Simulation summary

Within r²SCAN on r²SCAN+rVV10 geometries, one Xe atom in non-crystalline Si4O5N2 (bottleneck in one glass model, ring made of 6 Si, 3 N and 3 O atoms, centred 1.94 Å from the nearest unperturbed host atom, closest guest–host contact Xe–Si at 2.79 Å) (remark: not checked against measurements; a learned potential made the glass) is found to have a permeation energy barrier ΔE_perm (top of the easiest pathway through the glass, with the free gas as zero) of 4.48 eV and an E_TS − E_min for diffusion (TS: highest point of the easiest path through the glass, min: lowest-energy site) of 4.26 eV.
One CO2 molecule in hydrogenated amorphous silicon carbon nitride (SiCN:H) with 39 at.% H (model composition Si36N22C28H54) was studied in PBE0-D3(BJ) on r²SCAN+rVV10 geometries (remark: not checked against measurements; the glass is a bond-switching model; for the intact gas, which may also react with the glass; in some cells the top is approximate, as no saddle converged), where its activation energy for permeation, from the gas phase to the top of the easiest path through the glass (median of 5 cells) equals 0.22 eV and its median percolation barrier for diffusion through 5 glass cells, each measured from its deepest site equals 0.59 eV.
One Xe atom in densified a-SiO2 (closest guest–host pair Xe···O at 2.73 Å, in one cell's bottleneck, bounded by a ring of 7 Si plus 7 O and centred 1.89 Å from the nearest atom of the glass without the guest) was studied in rev-vdW-DF2 on r²SCAN+rVV10 geometries (remark: not checked against measurements; the glass is a bond-switching model), where its permeation energy barrier ΔE_perm (top of the easiest pathway through the glass, with the free gas as zero) equals 4.39 eV and its E_TS − E_min for diffusion (TS: highest point of the easiest path through the glass, min: lowest-energy site) equals 3.51 eV.
One H2O molecule in non-crystalline SiOCN with 11 atom % H (represented by Si40O40N18C10H14) (bottleneck in one cell, ring of 8 Si + 1 C + 2 N + 5 O, center 2.09 Å from the closest atom of the pristine glass, closest contact d(H–O) = 1.72 Å) was studied in r²SCAN+rVV10 (remark: not checked against measurements; the glass is a bond-switching model; for the intact gas, which may also react with the glass), where its permeation energy barrier ΔE_perm (top of the easiest pathway through the glass, with the free gas as zero) equals -0.17 eV, its E_TS − E_min for diffusion (TS: highest point of the easiest path through the glass, min: lowest-energy site) equals 0.53 eV and its ZPE correction to the permeation barrier equals 0.10 eV.
One Ne atom in porous organosilicate glass (SiCOH) with two methyl groups to three Si (modelled as Si27C18O45H54) (at one cell's bottleneck, centred 2.72 Å from the nearest atom of the undisturbed glass, closest contact Ne to H 2.74 Å) was studied in r²SCAN on r²SCAN+rVV10 geometries (remark: not checked against measurements; the glass is a bond-switching model; the top is approximate, as no saddle converged), where its permeation energy barrier ΔE_perm (top of the easiest pathway through the glass, with the free gas as zero) equals -0.01 eV and its E_TS − E_min for diffusion (TS: highest point of the easiest path through the glass, min: lowest-energy site) equals 0.04 eV.
One H2O molecule in organosilicate glass (SiCOH) with one methyl group to three Si (modelled as Si30C10O55H30) (at one cell's bottleneck, centred 1.86 Å from the nearest atom of the undisturbed glass, closest contact H to O 1.91 Å) was studied in r²SCAN+rVV10 (remark: not checked against measurements; the glass is a bond-switching model), where its permeation energy barrier ΔE_perm (top of the easiest pathway through the glass, with the free gas as zero) equals -0.21 eV, its E_TS − E_min for diffusion (TS: highest point of the easiest path through the glass, min: lowest-energy site) equals 0.35 eV and its ZPE correction to the permeation barrier equals 0.07 eV.
Within r²SCAN on r²SCAN+rVV10 geometries, one H2O molecule in non-crystalline Al2O3 (at the limiting aperture of a single model cell, centered 1.7 Å from the closest atom of the undeformed glass, with a nearest contact of 1.87 Å from diffusant H to network O) (remark: not checked against measurements; a learned potential made the glass; for the intact gas, which may also react with the glass; the gas reacts beyond the saddle; a lower path may be missing) is found to have a permeation energy barrier ΔE_perm (top of the easiest pathway through the glass, with the free gas as zero) of 2.24 eV and an E_TS − E_min for diffusion (TS: highest point of the easiest path through the glass, min: lowest-energy site) of 3.21 eV.
Within PBE0-D3(BJ) on r²SCAN+rVV10 geometries, one H2 molecule in amorphous Nb2O5 (at one cell's bottleneck, in a ring of 5 Nb and 5 O atoms, centred 2.12 Å from the nearest atom of the undisturbed glass, closest contact H to O 2.22 Å) (remark: not checked against measurements; a learned potential made the glass) is found to have a permeation energy barrier ΔE_perm (top of the easiest pathway through the glass, with the free gas as zero) of 0.48 eV and an E_TS − E_min for diffusion (TS: highest point of the easiest path through the glass, min: lowest-energy site) of 0.68 eV.
Within r²SCAN on r²SCAN+rVV10 geometries, one He atom in non-crystalline SiBCN with 8 atom % H (represented by Si28B24N54C8H10) (one cell's bottleneck, ring composition 8 Si, 3 B, 11 N, center 1.95 Å from the nearest unperturbed host atom, shortest guest–host distance 1.99 Å (He–H)) (remark: not checked against measurements; the glass is a bond-switching model) is found to have a permeation energy barrier ΔE_perm (top of the easiest pathway through the glass, with the free gas as zero) of 0.29 eV and an E_TS − E_min for diffusion (TS: highest point of the easiest path through the glass, min: lowest-energy site) of 0.29 eV.
Within rev-vdW-DF2 on r²SCAN+rVV10 geometries, one HCl molecule in amorphous SiO2 with one OH group to six Si (modelled as Si36O75H6) (at one cell's bottleneck, centred 2.42 Å from the nearest atom of the undisturbed glass, closest contact H to O 2.29 Å) (remark: not checked against measurements; the glass is a bond-switching model; a lower path may be missing) is found to have a permeation energy barrier ΔE_perm (top of the easiest pathway through the glass, with the free gas as zero) of 0.44 eV and an E_TS − E_min for diffusion (TS: highest point of the easiest path through the glass, min: lowest-energy site) of 0.98 eV.
Within r²SCAN on r²SCAN+rVV10 geometries, one HCl molecule in methyl-terminated OSG (SiCOH) with Me/Si = 1.0 (Si22C22O33H66 cell) (at the limiting aperture of a single model cell, centered 1.96 Å from the closest atom of the undeformed glass, with a nearest contact of 1.68 Å from diffusant H to network O) (remark: not checked against measurements; the glass is a bond-switching model; one of the path's saddles is unconfirmed, so the barrier may be too low; a lower path may be missing) is found to have a permeation energy barrier ΔE_perm (top of the easiest pathway through the glass, with the free gas as zero) of 0.26 eV and an E_TS − E_min for diffusion (TS: highest point of the easiest path through the glass, min: lowest-energy site) of 0.48 eV.
One Ar atom in hydrogenated amorphous silicon nitride (SiN:H) with 20% H (modelled as Si44N62H26) (at one cell's bottleneck, in a ring of 7 Si and 7 N atoms, centred 1.12 Å from the nearest atom of the undisturbed glass, closest contact Ar to H 2.01 Å) was studied in r²SCAN+rVV10 (remark: not checked against measurements; the glass is a bond-switching model), where its permeation energy barrier ΔE_perm (top of the easiest pathway through the glass, with the free gas as zero) equals 5.23 eV, its E_TS − E_min for diffusion (TS: highest point of the easiest path through the glass, min: lowest-energy site) equals 4.81 eV and its ZPE correction to the permeation barrier equals 0.03 eV.
Within r²SCAN on r²SCAN+rVV10 geometries, one Ne atom in amorphous HfO2 (at one cell's bottleneck, in a ring of 5 Hf and 5 O atoms, centred 0.82 Å from the nearest atom of the undisturbed glass, closest contact Ne to O 2.18 Å) (remark: not checked against measurements; a learned potential made the glass; bonds of the glass change) is found to have a permeation energy barrier ΔE_perm (top of the easiest pathway through the glass, with the free gas as zero) of 2.18 eV and an E_TS − E_min for diffusion (TS: highest point of the easiest path through the glass, min: lowest-energy site) of 1.71 eV.
Within r²SCAN+rVV10, one H2 molecule in hydrogenated amorphous silicon carbonitride (SiCN:H) with 21% H (modelled as Si46N32C26H28) (at one cell's bottleneck, in a ring of 6 Si, 3 C and 3 N atoms, centred 1.46 Å from the nearest atom of the undisturbed glass, closest contact H to H 1.81 Å) (remark: not checked against measurements; the glass is a bond-switching model; for the intact gas, which may also react with the glass) is found to have a permeation energy barrier ΔE_perm (top of the easiest pathway through the glass, with the free gas as zero) of 1.54 eV, an E_TS − E_min for diffusion (TS: highest point of the easiest path through the glass, min: lowest-energy site) of 1.63 eV and a ZPE correction to the permeation barrier of 0.17 eV.
Within PBE0-D3(BJ) on r²SCAN+rVV10 geometries, one Ar atom in amorphous TiO2 (at one cell's bottleneck, centred 1.16 Å from the nearest atom of the undisturbed glass, closest contact Ar to Ti 2.50 Å) (remark: not checked against measurements; a learned potential made the glass; bonds of the glass change; the gas only turns or shifts at the saddle; the barrier is only a lower bound for its path; a lower path may be missing) is found to have a permeation energy barrier ΔE_perm (top of the easiest pathway through the glass, with the free gas as zero) of 4.26 eV and an E_TS − E_min for diffusion (TS: highest point of the easiest path through the glass, min: lowest-energy site) of 3.38 eV.
Within r²SCAN on r²SCAN+rVV10 geometries, one Kr atom in a-C:H with 36 at.% H (modeled as C96H54) (site: one cell's bottleneck, ring: 21 C, center to nearest atom of undisturbed glass: 1.72 Å, shortest contact: Kr–H 2.11 Å) (remark: not checked against measurements; the glass is a bond-switching model) is found to have a permeation energy barrier ΔE_perm (top of the easiest pathway through the glass, with the free gas as zero) of 3.16 eV and an E_TS − E_min for diffusion (TS: highest point of the easiest path through the glass, min: lowest-energy site) of 2.29 eV.
Within rev-vdW-DF2 on r²SCAN+rVV10 geometries, one Kr atom in glassy phosphosilicate network of composition Si32P4O74 with 0.125 P atoms per Si (bottleneck geometry for a single cell: centre to nearest atom of the empty glass 1.93 Å, ring composition 7 Si, 2 P and 9 O, shortest guest–glass separation Kr···O 2.66 Å) (remark: not checked against measurements; the glass is a bond-switching model) is found to have a permeation energy barrier ΔE_perm (top of the easiest pathway through the glass, with the free gas as zero) of 1.89 eV and an E_TS − E_min for diffusion (TS: highest point of the easiest path through the glass, min: lowest-energy site) of 2.10 eV.
One Kr atom in amorphous Si2N2O (at one cell's bottleneck, in a ring of 5 Si, 4 N and 1 O atoms, centred 2.04 Å from the nearest atom of the undisturbed glass, closest contact Kr to Si 2.46 Å) was studied in r²SCAN+rVV10 (remark: not checked against measurements; a learned potential made the glass), where its permeation energy barrier ΔE_perm (top of the easiest pathway through the glass, with the free gas as zero) equals 6.58 eV, its E_TS − E_min for diffusion (TS: highest point of the easiest path through the glass, min: lowest-energy site) equals 5.62 eV and its ZPE correction to the permeation barrier equals 0.03 eV.
One H2O molecule in amorphous SiOₓ with x = 1.5 (modelled as Si44O66) (at one cell's bottleneck, in a ring of 6 Si and 6 O atoms, centred 2.13 Å from the nearest atom of the undisturbed glass, closest contact H to O 1.79 Å) was studied in r²SCAN on r²SCAN+rVV10 geometries (remark: not checked against measurements; the glass is a bond-switching model), where its permeation energy barrier ΔE_perm (top of the easiest pathway through the glass, with the free gas as zero) equals 0.86 eV and its E_TS − E_min for diffusion (TS: highest point of the easiest path through the glass, min: lowest-energy site) equals 1.32 eV.
One NH3 molecule in Si28B6P4O75 glass (a borophosphosilicate with Si, B and P in the atomic proportions 14:3:2) (bottleneck in one cell, ring of 8 Si + 3 B + 1 P + 12 O, center 2.08 Å from the closest atom of the pristine glass, closest contact d(H–O) = 1.91 Å) was studied in r²SCAN on r²SCAN+rVV10 geometries (remark: not checked against measurements; the glass is a bond-switching model; a lower path may be missing), where its permeation energy barrier ΔE_perm (top of the easiest pathway through the glass, with the free gas as zero) equals 0.82 eV.
One NO molecule in amorphous SiOC (9 at.% C, no H, modeled as Si42C10O64) (at the limiting aperture of a single model cell, centered 2.82 Å from the closest atom of the undeformed glass, with a nearest contact of 2.87 Å from diffusant N to network O) was studied in r²SCAN on r²SCAN+rVV10 geometries (remark: not checked against measurements; the glass is a bond-switching model; the search can miss sites where the gas takes an electron or reacts; what the saddle joins is unconfirmed; the top is approximate, as no saddle converged), where its permeation energy barrier ΔE_perm (top of the easiest pathway through the glass, with the free gas as zero) equals -0.02 eV and its E_TS − E_min for diffusion (TS: highest point of the easiest path through the glass, min: lowest-energy site) equals 0.12 eV.
Within r²SCAN on r²SCAN+rVV10 geometries, one H2 molecule in amorphous Ga2O3 (at one cell's bottleneck, in a ring of 5 Ga and 5 O atoms, centred 1.68 Å from the nearest atom of the undisturbed glass, closest contact H to O 1.93 Å) (remark: not checked against measurements; a learned potential made the glass; bonds of the glass change; for the intact gas, which may also react with the glass) is found to have a permeation energy barrier ΔE_perm (top of the easiest pathway through the glass, with the free gas as zero) of 2.22 eV and an E_TS − E_min for diffusion (TS: highest point of the easiest path through the glass, min: lowest-energy site) of 2.03 eV.
Within r²SCAN on r²SCAN+rVV10 geometries, one He atom in amorphous Al2SiO5 (at one cell's bottleneck, in a ring of 3 Al, 2 Si and 5 O atoms, centred 1.78 Å from the nearest atom of the undisturbed glass, closest contact He to O 2.06 Å) (remark: not checked against measurements; a learned potential made the glass) is found to have a permeation energy barrier ΔE_perm (top of the easiest pathway through the glass, with the free gas as zero) of 1.12 eV.
One H2O molecule in non-crystalline HfSiO4 (bottleneck geometry for a single cell: centre to nearest atom of the empty glass 1.82 Å, ring composition 2 Hf, 5 Si and 7 O, shortest guest–glass separation H···O 1.77 Å) was studied in PBE0-D3(BJ) on r²SCAN+rVV10 geometries (remark: not checked against measurements; a learned potential made the glass; for the intact gas, which may also react with the glass), where its permeation energy barrier ΔE_perm (top of the easiest pathway through the glass, with the free gas as zero) equals 0.27 eV and its E_TS − E_min for diffusion (TS: highest point of the easiest path through the glass, min: lowest-energy site) equals 1.54 eV.